Computed values

PBE0@PBE run on InAlO3 in R3c finished: calculated smallest direct gap = 4.534 eV